Calculated properties

We ran r2SCAN on Li2PbUSe4 [P2/m] and found that its formation energy relative to the convex hull is 29 meV atom⁻¹, its atomisation energy per atom is 3.98 eV per atom and its theoretical density is 6.46 g/cm^3.
When AuGeP2 [I-42d] is calculated with r2SCAN, the calculated energy gap including spin-orbit interaction is 0.00 eV.
We ran r2SCAN on Pd8Nb2Ta [C2/m] and found that its Ta 5d electron count per atom (filled states) is 3.7, its EF-referenced center of mass of the occupied Ta 5d partial DOS is -3.15 eV, its Nb 4d electron count per atom (filled states) is 4.1, its EF-referenced center of mass of the occupied Nb 4d partial DOS is -2.91 eV, its Pd 4d electron count per atom (filled states) is 9.2 and its EF-referenced center of mass of the occupied Pd 4d partial DOS is -3.58 eV.
When Hf3Ge [I-4] is calculated with r2SCAN, the mean net atomic charge of Hf from Bader analysis is 0.68 e and the mean net atomic charge of Ge from Bader analysis is -2.05 e.
We ran r2SCAN on Zr5CBi3 [P63/mcm] and found that its imaginary part of the interband dielectric function at 3 eV is 13 and its imaginary part of the interband dielectric function at 5 eV is 12.
When Y6Te3Se2S [C2/m] is calculated with r2SCAN+rVV10, the mean atomic volume is 25.8 Å^3/atom.
We ran r2SCAN on ZnMoNbTi [P4mm] and found that its real part of the dielectric function at 633 nm is 1.7 and its imaginary relative permittivity (2nk) at 633 nm is 25.
When La4GeSbN [Cmcm] is calculated with r2SCAN+rVV10, the magnetic moment is 0.16 μ_B/atom.